Calculations on the etch step NF3(g) → 2 F (each on 1 Hf) + NF (on 1 O), with the surface's Hf-O parted (NF3 breaking its N-F bond) on adsorbate-free amorphous HfO2 (A = 1.19 nm² per surface cell) with HSE06-D3(BJ)//r2SCAN+rVV10 (remark: not checked against measurements; one patch of a glass that a learned potential made) yield an activation energy from the adsorbed state of 0.36 eV, a transition state energy with respect to the separated reactants of -0.11 eV, a barrier height for the reverse reaction of 4.74 eV and a max_(i<j) (E_j − E_i) along the reaction path of 0.36 eV.
With hybrid DFT (HSE06), we obtain for Fe at the Li position (Fe_Li) in ferroelectric LiNbO3 a d_NN(Fe–O) at q = +7 of 1.79 Å, a distance of the Fe atom from the lattice site, charge +7 of 0.34 Å, a d_NN(Fe–O) at q = +5 of 1.83 Å, a distance of the Fe atom from the lattice site, charge +5 of 0.25 Å, a d_NN(Fe–O) at q = +4 of 1.83 Å and a distance of the Fe atom from the lattice site, charge +4 of 0.23 Å.
With DD-r2SCAN, we obtain for Mo at the Si position (Mo_Si) in beta-CSi (net spin moment: 1 μB for charge +1, 2 μB for charge 0) (remark: such values missed their lab check) a luminescence band width at 0 K for capture of an electron by the defect with charge +1 of 0.40 eV and a PL FWHM (0 K, hole capture, initial charge 0) of 0.40 eV.
With RPBE on rescaled r2SCAN geometries, we obtain for a free-standing 1.18 nm diameter [110] nanowire of OsSi [Pm-3m] (36 atoms per repeat, as Os18Si18) (remark: not checked against measurements) an energy per atom relative to the bulk crystal at 0 K of 0.593 eV per atom and an energy relative to bulk, normalised to the nominal surface area (T = 0 K) of 2.17 J m-2.
With rev-vdW-DF2, we obtain for the band of the S-H stretch of hydrogen-bonded SH2 bonded to Zn (the higher in wavenumber of 2 such; one mode per cell) at the reacting site before the step S-H* + HfCl4 → S-HfCl3* + HCl on cubic (zinc-blende) ZnS(110) with H2S adsorbed two-thirds molecularly and one-third dissociatively as SH and H, at one molecule per surface Zn site (A_cell = 1.2 nm²) (remark: not checked against measurements) an IR band intensity per simulation cell (electric field along the surface normal) of 36 km/mol.
Calculations on an unsaturated bond on a Ga atom bonded to three N atoms, close to the interface of SiO2 on the polar faces of GaN (0.7 Å into the GaN from interface 1, the Ga face, (0001), of GaN against SiO2, total charge 0, reaction: among the atoms of Ga-H + HCl, a step that breaks Ga-H and O-H and forms Ga-Cl and H-H) with r2SCAN+rVV10 (remark: one path at one site in one model; a more direct path may be much lower; not checked against measurements) yield a relative energy of the transition structure (zero: neutral passivated defect alone + gaseous HCl) of -0.34 eV.
With hybrid DFT (HSE06), we obtain for Ta on Zr's site in monoclinic ZrO2 [P21/c] (charge 0, spin 1/2, about C1 symmetry, nucleus: Ta with 7 O at 2.01 to 2.23 Å, part of the defect and with the most spin) a N↑ − N↓ in the atom's Voronoi cell of 0.664 electrons, a net s-electron spin within the atom's projector augmented-wave sphere of 0.078 electrons, a p contribution to the site's PAW-sphere spin magnetisation of 0.002 electrons, a d-orbital spin population in the atom's PAW sphere of 0.657 electrons and a f component of the site's PAW-sphere spin magnetisation of 0.001 electrons.
With hybrid DFT (HSE06), we obtain for polar orthorhombic (Pca21) ZrO2 with Si on 3.12% of the cation sites and Ce on 3.12% of the cation sites (fully relaxed, single Zr30SiCeO64 SQS) (remark: not checked against measurements; uncertain, as one strain is very soft) a polycrystalline bulk modulus in the Hill approximation of 188 GPa and a VRH shear modulus of 92 GPa.
Calculations on a Si vacancy with added 2 H near the interface of Si4O5N2 on Si(001) (3.4 Å into the Si from interface 1) with hybrid DFT (HSE06) (remark: one site in one model; this method missed its lab check) yield an A_iso(29Si) of the atom with the highest spin population, q = +1 of -122.9 MHz.
With HSE06 on r2SCAN geometries, we obtain for a Zn atom (bonded to 4 O; 3.94 Å from the defect) at interstitial H (charge +1; as a hydroxyl; nearest metals Ga at 2.4 Å, Zn at 2.4 Å, Ga at 2.7 Å, Ga at 2.7 Å and Zn at 2.9 Å) in amorphous Ga-Zn mixed oxide with a molar Ga-to-Zn ratio of 1:1 (remark: such values missed their lab check; a learned potential made the glass; includes a lasting rearrangement of the glass) a ⁶⁷Zn NQCC (C_Q) of 25.6 MHz.
With DD-r2SCAN, we obtain for Tc at the Mg position (Tc_Mg) in MgO (net spin moment: 1 μB for charge 0, 0 μB for charge -1) a ΔQ (0/-1) of 1.15 amu^½ Å and a max. atomic displacement, 0/-1 of 0.09 Å.
Calculations on Au at the O position (Au_O) in IrO2 [No. 136] with optB86b-vdW on r2SCAN geometries (remark: not checked against measurements) yield an Au impurity formation energy, referenced to bulk Au and O2 of 7.11 eV.
Calculations on a surface O atom (bonded to Si, and to Mn of the adsorbate; 0.4 Å below the adsorbate-free surface's top heavy atom) beside the adsorbed product of the step O-Mn(EtCp)* + HCOOH → O-Mn(O2CH)* + EtCpH (earlier: Mn(EtCp)2 binds at O-H and loses EtCp as EtCpH) on α-cristobalite SiO2(101) surface with 4.9 single silanol groups per nm² (surface coverage 0.61 nm⁻²) with PBEsol ΔSCF on r2SCAN+rVV10 geometries (remark: its lab check passed, but had no case like this; the product may have lower forms) yield a binding energy E_b of the oxygen 1s level with respect to the vacuum level of the surface without adsorbates (calibrated to one measured line) of 536.20 eV and an O 1s relative binding energy (substrate line set to zero) of -1.74 eV.
Calculations on a vacancy–N defect pair (V_B–N_B) in h-BN (at the measured lattice, charge -2, spin 1/2, about C1 symmetry, nucleus: B with 3 N at 1.43 to 1.48 Å, 2.39 Å from the atom with the most spin) with hybrid DFT (HSE06) (remark: in a test radical the isotropic part was over 25% off the all-electron value) yield an A(¹¹B) principal value (smallest in magnitude) of -3.82 MHz, an intermediate-magnitude principal value of A(¹¹B) of 8.33 MHz, a largest-magnitude principal value of the ¹¹B hyperfine tensor of -10.4 MHz and a core spin-polarisation contribution to the ¹¹B Fermi contact term of -7.99 MHz.
Calculations on the reaction Si2Cl6* → SiCl2SiCl3* + Cl* on Si-terminated IrSi(011) (axes b < a < c) precovered with 7.6 Cl per nm² (1.57 nm² cell) with harmonic transition-state theory on rev-vdW-DF2 (remark: this method missed its lab check on clean surfaces' barriers; the layer rearranges into a higher form than its reference, and a lower one may exist; may be too fast, as any rise to the separated fragments isn't counted) yield a log10 of the forward rate coefficient in s⁻¹ at 200 °C of -14.2, a log10 of the forward rate coefficient in s⁻¹ at 300 °C of -9.7, a log10 of the forward rate coefficient in s⁻¹ at 400 °C of -6.5 and a log10(reaction probability per collision from the gas) at 300 °C, site blocking by the layer ignored of -23.3.
With binary-encounter-Bethe (BEB) theory on Hartree-Fock orbitals with an ωB97M-V threshold, we obtain for gaseous Zr(OMe)4(NHMe2) (name: (dimethylamine)tetramethoxozirconium) (remark: not checked against measurements) a peak total electron-impact ionisation cross-section of 29.9 Å² and an incident electron energy at maximum ionization cross section of 82 eV.
Calculations on a lone W adatom at a step of Ir(100) whose edge runs along a close-packed row with RPBE (remark: the same calculation in r2SCAN+rVV10 missed its lab check on metal adatoms; the adatom is metastable, as it's lower once it enters or rearranges the surface) yield an energy change on adsorbing a free atom at the step's foot (negative if bound) of -7.643 eV.
Calculations on the gas-phase ligand-exchange reaction Hf(N(CH3)2)4 + BCl3 → Hf(N(CH3)2)3Cl + BCl2N(CH3)2 with PBE0-D3(BJ)//ωB97X-D3(BJ) (remark: not checked against measurements) yield an enthalpy change at 298 K from the separated reactants to the singlet activated complex of step 2 of 2 of -149.9 kJ mol⁻¹.
Calculations on XeF2 adsorbate on a clean wurtzite ZnO(10-10) slab (0.75 intact molecules per nm²) with r2SCAN+rVV10 (remark: at best metastable, as a reacted form is lower in r2SCAN+rVV10) yield an adsorbate charge state from Bader charge analysis (net charge, electron gain negative) of -0.02 e and an adsorbate-induced shift of the vacuum level of -0.25 eV.
Calculations on an As dangling bond (backed by two Ga and one In) with S in place of the As near the interface of Al2O3 on In0.5Ga0.5As(110) (0.6 Å into the In0.5Ga0.5As from interface 1, the upper (110) face of In0.5Ga0.5As against Al2O3) with HISS (remark: one site in one model; shallow levels aren't counted) yield a q (E_VBM ≤ E_F ≤ E_CBM, In0.5Ga0.5As) of 0.00 e.
With hybrid DFT (HSE06), we obtain for a Zr–Si defect pair (Zr_Al–Si_Al) in AlN (charge 0, spin 1, about C1 symmetry, nucleus: N with 1 Si at 1.71 Å, 2 Al at 1.86 to 1.92 Å and 1 Zr at 2.18 Å, 2.18 Å from the atom with the most spin) a nitrogen-14 hyperfine interaction tensor eigenvalue closest to zero of 0.44 MHz, a ¹⁴N principal hyperfine coupling constant (middle by magnitude) of 1.19 MHz, a principal ¹⁴N hyperfine coupling constant of largest magnitude of 3.87 MHz and a core polarisation term of the ¹⁴N isotropic HFCC of -0.50 MHz.
Calculations on a shorted capacitor of tetragonal (P4mm) BaTiO3 (001) on SrO-ended SrRuO3(001) and under Au(001) (17 cation planes thick, ending in TiO2, cubic perovskite SrRuO3 and fcc Au strained to fit the film, abrupt single-domain model, polarized away from the top interface, reached by spontaneous reversal from the opposite polarity) with r2SCAN+rVV10 (remark: not checked against measurements; sensitive to the k-mesh; a band edge is near the Fermi level in r2SCAN+rVV10, so carriers may spill into the film) yield an out-of-plane electric field E_film (negative if opposed to the polarization P) of 0.0 MV/cm.
With DFT (r2SCAN), we obtain for diffusion of the interstitial C along the Σ11 (113)[1-10] symmetric tilt grain boundary in fluorite CoSi2 (remark: not checked against measurements; the defect's lowest form includes an antisite, and might come apart; some host atoms leave their sites in the lowest form) an E_seg relative to the same defect in bulk CoSi2 (negative = bound) of -0.84 eV.
With HSE06 ΔSCF on r2SCAN+rVV10 geometries, we obtain for a Si atom (in Cl4Si2; bonded to Cl and Si, and to 2 O of the surface) of the adsorbed product of the step O-H* + O-Si(SiCl3)Cl2* → (O)2Si(SiCl3)Cl* + HCl (earlier: Si2Cl6 binds at O-H and loses Cl as HCl; SiCl3 = trichlorosilyl) on (2×1)-reconstructed Si(100) surface with one Si–OH and one Si–H per dimer, all Si–OH on the same side of the row (surface coverage 0.85 nm⁻²) (remark: not checked against measurements; the surface is metastable, as it has a lower form; the product may have lower forms) a ΔBE(Si 2p3/2) vs. Si bonded to 3 Cl and Si in Si2Cl6(g) of -2.38 eV.
Calculations on gaseous SnMe3(Me-amd) (name: (N,N'-dimethylacetamidinato)trimethyltin) with G0W0@ωB97X-D3(BJ)//ωB97X-D3(BJ) (remark: not checked against measurements) yield a BE of occupied level 20 (levels counted from the highest, degeneracies grouped) of 22.7 eV, a BE of occupied level 21 (levels counted from the highest, degeneracies grouped) of 23.5 eV, a BE of occupied level 22 (levels counted from the highest, degeneracies grouped) of 26.4 eV and a BE of occupied level 23 (levels counted from the highest, degeneracies grouped) of 28.7 eV.
Calculations on a vacancy–O defect pair (V_Al–O_i) in Al3Os2 [No. 139] (V_Al on the 2a site) with r2SCAN + defect scattering theory (remark: not checked against measurements; only metastable, as the same atoms are lower as a pair) yield a Δρ_0,avg/c in the dilute limit of 63.8 μΩ cm per at.%, a dilute-limit defect resistivity per at.% for current along a of 26.5 μΩ cm per at.% and a dilute-limit defect resistivity per at.% for current along c of 138 μΩ cm per at.%.
With transition-state theory with Eckart tunneling on CCSD(T)//ωB97X-D3(BJ), we obtain for the gas-phase reaction Rh(CH3O)2Cl + CH3OH → Rh(CH3O)3 + HCl (remark: the same calculation in ωB97M-V missed its lab check on rates; its basis overbinds saddles with such heavy atoms, so the barrier is probably too low) a base-10 logarithm of the limiting high-pressure rate constant k_∞ in cm³ molecule⁻¹ s⁻¹ at 100 °C of -21.8, a base-10 logarithm of the limiting high-pressure rate constant k_∞ in cm³ molecule⁻¹ s⁻¹ at 200 °C of -20.2, a base-10 logarithm of the limiting high-pressure rate constant k_∞ in cm³ molecule⁻¹ s⁻¹ at 300 °C of -19.2 and a base-10 logarithm of the limiting high-pressure rate constant k_∞ in cm³ molecule⁻¹ s⁻¹ at 400 °C of -18.4.
Calculations on a free-standing 1.91 nm thick (10-10) film of Re [P63/mmc] (16 atomic layers, both faces Re-terminated and cut 0.80 Å above the next layer, 300 K, current along [0001]) with PBEsol on rescaled r2SCAN geometries (remark: not checked against measurements) yield a width-normalised ballistic conductance for a chemical potential shift of -0.2 eV of 29.0 G₀/nm, a width-normalised ballistic conductance for a chemical potential shift of -0.1 eV of 28.2 G₀/nm, a width-normalised ballistic conductance for a chemical potential shift of +0.1 eV of 25.8 G₀/nm and a width-normalised ballistic conductance for a chemical potential shift of +0.2 eV of 25.7 G₀/nm.
With RPBE on rescaled rev-vdW-DF2 geometries, we obtain for inward diffusion of H at the Ni-terminated δ-Ni2Si(100) surface (b < a < c setting, least strongly bound atom of a 9.6 nm⁻² H adlayer (5/cell), the rest staying adsorbed, lowest-energy site ≤ 2.15 Å deep → lowest-energy site 2.15–4.3 Å deep) (remark: not checked against measurements; not the effective barrier, as the route passes a lower minimum that would trap the atom) an energy of the saddle point relative to the starting site, without zero-point energy of 0.60 eV.
With binary-encounter-Bethe (BEB) theory on G0W0 levels//ωB97X-D3(BJ), we obtain for gaseous GaH2(NiPr2) (name: (diisopropylamido)dihydridogallium) (remark: this method missed its lab check) a peak total electron-impact ionisation cross-section of 24.0 Å².
With hybrid DFT (HSE06), we obtain for the •Si≡Si3 defect near the HfO2/Si(001) interface (0.6 Å into the Si from interface 1, the upper (001) face of Si against HfO2, total charge 0, reaction: Si-H + HF → Si-F + H2) (remark: one path at one site in one model; an end point may not be fully relaxed; not checked against measurements) an initial state (IS) energy with the noninteracting neutral passivated defect and HF gas molecule as the reference of 0.26 eV and a ΔE_rxn (separated reactants → separated products) of -0.62 eV.
Calculations on a Zn atom (bonded to 5 O; to 4 O without the defect; 3.18 Å from the defect) at interstitial H (charge -1; as a hydroxyl; nearest metals Zn at 2.5 Å, Zn at 2.8 Å, In at 2.8 Å, In at 2.8 Å and Zn at 2.8 Å) in amorphous indium gallium zinc oxide with an atomic ratio of In:Ga:Zn = 5:1:3 with DFT (r2SCAN) (remark: not checked against measurements; a learned potential made the glass; it may ionize in a larger cell; metals trap two of the electrons, and in HSE06 such forms are almost never as stable as charge +1; includes a lasting rearrangement of the glass; without the cell's charged background, about 0.2 eV higher per unit of positive charge; with the core hole its sign may differ) yield an initial-state Zn 1s core-level shift (CLS) from the mean Zn binding energy in the defect-free film of 0.28 eV and a Zn 1s binding energy shift in the initial-state approximation, relative to the same atom without the defect of 0.17 eV.